formula	space group	method	remark	energy of formation [eV/atom]
Pd₄AgSn	C2/m	DFT-HSE06	doubtful: it includes the strain energy of another functional's geometry	-0.45
Zn₃Ta₂O₈	C2/c	DFT (LDA)	doubtful: it includes the strain energy of another functional's geometry	-2.55
Ga4NAs2Sb	I-42m	DFT-r2SCAN	-	-0.30
Sr₂AlBiO₆	I4/m	MACE-MPA-0 (machine-learned potential)	-	-2.39